DFT results

## hydroxylated (101) face of α-cristobalite SiO₂ with 4.9 OH nm⁻² present as single silanols, band of the Hf-O stretch of OH bonded to Hf (one mode per cell) at the reacting site before the step Hf-O-H* + Hf(NMe2)4 → Hf-O-Hf(NMe2)3* + HNMe2 (earlier: HfCl4 binds at O-H and loses Cl as HCl, then H2O replaces the grafted group's Cl with OH, releasing HCl (three times)), supercell cross-section 1.6 nm²
DFT-PBEsol results
mean length of the stretching bonds: 1.915 Å

## OH/NH-terminated β-Si₃N₄(0001) (6.0 OH nm⁻², 6.0 NH nm⁻²), band of the N-H stretch of weakly hydrogen-bonded NH bonded to two Si (one mode per cell) at the reacting site after the step O-H* + SiMe3(NMe2) → O-SiMe3* + HNMe2, supercell cross-section 1.5 nm²
DFT-PBEsol results
remark: the product may have lower forms
mean length of the stretching bonds: 1.024 Å

## θ_O = 0.5 ML on Mo(110), threefold hollow sites, (2×1), band of the symmetric Mo-N stretch of N bonded to two C and two Mo (mixed with the torsion of CH3 bonded to N; motion of the slab's own bonds; one mode per cell) at the reacting site after the step SiMe3(NMe2) → SiMe3* + NMe2*, supercell cross-section 1.1 nm²
rev-vdW-DF2 results
remark: the product may have lower forms
mean length of the stretching bonds: 2.178 Å

## AlN(101̄0) slab with a single H adsorbed on every top-layer N and a single OH on every top-layer Al, band of the O-H stretch of weakly hydrogen-bonded OH bonded to Al and Mo (one mode per cell) at the reacting site after the step O-H* + MoO2Cl2 → O-MoO2Cl* + HCl, supercell cross-section 0.9 nm²
r2SCAN+rVV10 results
remark: the product may have lower forms
mean length of the stretching bonds: 0.968 Å
Cartesian force constant between the bond's two atoms (along the bond): 46.7 eV/Å²
hydrogen-bond length from H to O: 2.31 Å

## otherwise H-saturated Si(110) surface, band of the Si-H stretch of SiH bonded to Ge and two Si (one mode per cell) at the reacting site after the step SiH3CH3(g) → SiH2CH3* + H* (at two bonded surface atoms (bare Ge and bare Ge)), supercell cross-section 1.3 nm²
r2SCAN+rVV10 results
remark: the product may have lower forms
mean length of the stretching bonds: 1.495 Å
Cartesian force constant between the bond's two atoms (along the bond): 15.8 eV/Å²

## clean Ru(0001), band of the C-C stretch of CH bonded to two C and Ru (mixed with the bend of CH bonded to two C and two Ru; the 4th highest in wavenumber of 4 such; one mode per cell) at the reacting site after the step RuCp2 → C10H9Ru* + H* (RuCp2 dissociates at a C-H bond of a ring), supercell cross-section 1.0 nm²
r2SCAN+rVV10 results
remark: the product may have lower forms
mean length of the stretching bonds: 1.428 Å
Cartesian force constant between the bond's two atoms (along the bond): 27.5 eV/Å²
share of the named motion in the band: 44 %

## hydroxylated (1̄11) surface of monoclinic HfO₂ with 2.3 terminal OH/nm² and 2.3 bridging OH/nm², band of the symmetric Hf-O stretch of OH bonded to two Hf (mixed with the bend of OH bonded to two Hf; Hf-O stretch of OH bonded to two Hf; 2 modes per cell) at the reacting site after the step O-H* + HfBr4 → O-HfBr3* + HBr, supercell cross-section 1.3 nm²
r2SCAN+rVV10 results
remark: the product may have lower forms
mean length of the stretching bonds: 2.116 Å
Cartesian force constant between the bond's two atoms (along the bond): 6.4 eV/Å²

## amorphous InGaZnO₄ with a surface OH density of 6.9 nm⁻², band of the Mo-O stretch of O bonded to Mo (one mode per cell) at the reacting site after the step O-MoO2Cl* + H2O → O-MoO2(OH)* + HCl (earlier: MoO2Cl2 binds at O-H and loses Cl as HCl), supercell cross-section 1.2 nm²
rev-vdW-DF2 results
remark: one small patch, and a learned potential made the glass; the product may have lower forms
mean length of the stretching bonds: 1.718 Å

## clean Ir(111), band of the Mo-O stretch of O bonded to Mo (one mode per cell) at the reacting site after the step MoO2Cl* → MoO2* + Cl* (earlier: MoO2Cl2 dissociates at its bond to Cl), supercell cross-section 1.0 nm²
rev-vdW-DF2 results
remark: the product may have lower forms
mean length of the stretching bonds: 1.706 Å

## clean Rh(111), band of the symmetric Rh-C stretch of CH3 bonded to two Rh (one mode per cell) at the reacting site before the step Me* + H* → CH4 (earlier: CH4 dissociates at a bond to H), supercell cross-section 1.0 nm²
rev-vdW-DF2 results
mean length of the stretching bonds: 2.157 Å

## Si₀.₅Ge₀.₅(100) bearing OH at the Si end and H at the Ge end of each dimer, zigzagging along the dimer row, band of the antisymmetric Si-O stretch of O bonded to two Si (one mode per cell) at the reacting site after the step O-H* + SiMe3(NMe2) → O-SiMe3* + HNMe2, supercell cross-section 1.2 nm²
r2SCAN+rVV10 results
remark: one random arrangement of the alloy; the product may have lower forms
mean length of the stretching bonds: 1.641 Å
Cartesian force constant between the bond's two atoms (along the bond): 23.8 eV/Å²